First-principles data

rutile TiO2 with 2 Al for Ti and 1 O vacancy in 16 formula units (lowest arrangement found, (110) film strained 50% of the way to the lattice of MoO2, space group Cm, the ideal rutile cell's axes a ≤ b, single domain at 0 K and fixed strain) was studied in LDA (remark: the same calculation in r2SCAN+rVV10 missed its lab check; the rutile cell can't hold a distortion that may lower it; for one orientation of the dopants; the cell is polar, so this may be a frozen ferroelectric's response; undoped rutile TiO2 comes out much too soft), where its directionally averaged static relative permittivity εr equals 133, its through-thickness static relative permittivity equals 53.9, its static dielectric constant along a equals 94.3, its static relative permittivity along the b axis equals 94.3 and its static permittivity parallel to the c axis equals 209. Within HSE06, substitutional Ti on the Si site adjacent to a Si monovacancy (Ti_Si–V_Si) in 4H-SiC (P6_3mc, #186) (4H polytype, charge -3, spin 1/2, on the hexagonal site of Si and the quasi-cubic site of Si, about C1 symmetry, nucleus: C with 3 Si at 1.80 to 1.82 Å, 3.37 Å from the atom with the most spin) (remark: rough, as it's sensitive to the k-mesh) is found to have an isotropic ¹³C hyperfine coupling constant of 14.6 MHz and an anisotropic ¹³C HFC A_aniso (A∥ = A_iso + 2A_aniso) of 5.78 MHz. Within transition-state theory on rev-vdW-DF2//r²SCAN+rVV10, the reaction HCOOH → CHO2* + H* (by C-H scission) on pristine Ru(0001) (lateral cell area 1.01 nm², under 10 Pa of gas) (remark: this method missed its lab check on sticking probabilities; a lower path may exist; assumes that the H is carried off; the saddle may be that of another motion) is found to have a log10 of the net rate per site in s⁻¹ at 150 °C, ignoring competing reactions of 4.2, a log10 of the net rate per site in s⁻¹ at 250 °C, ignoring competing reactions of 3.4, a log10 of the net rate per site in s⁻¹ at 350 °C, ignoring competing reactions of 2.8 and a log10 of the net rate per site in s⁻¹ at 450 °C, ignoring competing reactions of 2.3. Substitutional Ti on the Si site (Ti_Si) in MoSi2 (I4/mmm, #139) was studied in r²SCAN (remark: not checked against measurements), where its formation energy above that of the most favorable Ti site, at the Mo-rich extreme where the formation energy of a native defect falls to zero equals 0.00 eV, its formation energy above that of the most favorable Ti site, at the Si-rich extreme where the formation energy of a native defect falls to zero equals 5.67 eV and its ΔEf relative to the most stable Ti site (midpoint chemical potentials) equals 1.25 eV. Within ωB97M-V without VV10//ωB97X-D3(BJ), gaseous InHCl2 (name: dichlorohydridoindium) is found to have a μ of 2.52 D. Within r²SCAN+rVV10 on r²SCAN geometries, cleavage fracture on a (111) plane decorated with In_Au substitutional defects in Au (Fm-3m, #225) (3.39 In atoms/nm² (1 per 4 primitive surface cells), charge-neutral supercell, cleaved between atomic layers 2.38 Å apart) (remark: not checked against measurements) is found to have a change in unrelaxed cleavage energy per In atom with respect to the pristine crystal of -0.59 eV, a σ_max of the rigid traction–separation curve (estimated at the r²SCAN peak position) of 12.6 GPa and a relative change in peak traction compared with the pure crystal, estimated at the r2SCAN peak opening of -16.9 %. Within PBEsol, Hf0.5Zr0.5O2 (polar orthorhombic, Pca2_1) co-doped with La on 12.5% and Ge on 6.25% of cation sites, with charge-compensating vacancies on 3.12% of the O sublattice (relaxed lattice parameters and positions (zero stress), one Hf13Zr13La4Ge2O62 SQS, no configurational averaging) (remark: not checked against measurements) is found to have a computed bandgap (counting any defect levels) of 3.5 eV. Within HSE06 on r²SCAN+rVV10 geometries, (Y, Li) co-doped rutile TiO2 (2 Ti-site Y and 2 interstitial Li in 8 f.u.) (lowest arrangement found, stress-free, space group Ima2) (remark: not checked against measurements) is found to have a computed bandgap of 4.3 eV. Within r²SCAN with a full core hole, an O atom (neighbours Ga at 1.86 Å (which has 4 O), In at 2.23 Å (6 O), In at 2.31 Å (5 O), In at 2.31 Å (6 O)) in amorphous In-Ga oxide (In:Ga = 1:1) (defect-free, quenched sample 3, 1 eV broadening, energy scale calibrated to ZnO's measured peak) (remark: such values missed their lab check; a learned potential made the glass) is found to have an oxygen K-edge XAS onset (0.25 Mb cross-section threshold) of 531.87 eV, a centre of gravity of the oxygen K-edge X-ray absorption spectrum over 528–548 eV of 538.14 eV, an energy of the 1st of 3 peaks in the oxygen K-edge X-ray absorption spectrum of 533.8 eV, an E_peak (O K-edge XAS, 2nd of 3 peaks) of 536.8 eV and an O K-edge XANES peak position (peak 3 of 3) of 539.5 eV. An ordered monolayer of the thiol C4H10S (R-SH → RS* + H*, R = butyl, H* on a surface anion) on bare wurtzite ZnO(10-10) (4.47 × 10¹⁴ molecules/cm², 3 per cell) was studied in optB88-vdW on rev-vdW-DF2 geometries (remark: not checked against measurements), where its ΔE_rxn per molecule (vs uncoated surface + gas, negative if favourable) equals -2.20 eV. Within ωB97X-D3(BJ), gaseous VI⁻ (quartet, anion of: vanadium monoiodide) (remark: a ground state's spin is unsure) is found to have a Hirshfeld charge on V of -0.52 e, a Hirshfeld charge on I of -0.48 e, a Hirshfeld Nα − Nβ for the V atom of 2.96 and a Hirshfeld Nα − Nβ for the I atom of 0.04. Within r²SCAN+rVV10, hydroxylated anatase TiO2(001), with 4.7 terminal OH per nm², after replacing 3.1 OH per nm² by Cl (1.28 nm² cell) is found to have a vacuum level shift relative to the unmodified surface, referenced to the electrostatic potential deep in the slab of 0.67 eV. Within RPBE on r²SCAN geometries, substitutional La solute on the W site at a coherent (112) twin boundary in W (Im-3m, #229) (remark: not checked against measurements) is found to have a segregation energy at the site closest to the fault plane (negative = bound) of -0.261 eV and a segregation energy at the lowest-energy site near the fault (negative = bound) of -0.710 eV. the bond-breaking step that turns adsorbed TiCl4 into adsorbed TiCl3 plus chlorine adatom on N/Ti-terminated TiN(100) was studied in harmonic transition-state theory on r²SCAN+rVV10//rev-vdW-DF2 (remark: the same calculation in rev-vdW-DF2 missed its lab check on barriers), where its 200 °C forward rate constant, log10(k/s⁻¹) equals -0.5, its 300 °C forward rate constant, log10(k/s⁻¹) equals 1.9, its 400 °C forward rate constant, log10(k/s⁻¹) equals 3.6, its log10(k_rev/s⁻¹) at 300 °C, per site at unit coverages equals 8.2 and its log10 of the reactive sticking coefficient at 300 °C equals 0.0. a single Cu adatom on Ni(111) was studied in RPBE, where its nearest Ni neighbor distance in the transition-state geometry of the most favorable hop equals 2.35 Å, its vertical distance above the clean surface's outermost atom at the saddle of the minimum-barrier hop equals 1.91 Å, its Bader charge at the saddle point of the lowest-barrier hop equals 0.08 e and its magnitude of the adatom's Hirshfeld spin moment at the transition state of the lowest-barrier hop equals 0.04 Bohr magnetons. Within RPBE ΔSCF on r²SCAN+rVV10 geometries, a C atom (bonded to 3 H and N; one of 2 alike) of intact adsorbed SiMe3(NMe2) on bare Cu(111) (coverage 1.14 per nm²) (remark: not checked against measurements) is found to have a C 1s core-level shift vs. C bound to 3 H and N in gas-phase DMATMS after adding the work function of the adsorbate-free surface of -0.92 eV.